Computed values

Y4AlS6 [C2] by r2SCAN => cell volume per atom 22 Å³ per atom
ZrSc2RhCu2Al3 [Amm2] by PBEsol => cell volume per atom 17 Å³ per atom